First-principles data

We ran r²SCAN on Mn3AuN (space group Pm-3m) and found that its ρ_calc is 9.63 g/cc, its energy above the convex hull of competing phases is -39 meV/atom, its cohesive energy of the solid is 4.08 eV/atom and its DOS at E_F is 0.27 per eV per atom. We ran r²SCAN+U on HfV2O6 (space group Pbcn) and found that its ρ_calc is 6.81 g/cc and its energy above the convex hull of competing phases is 18 meV/atom.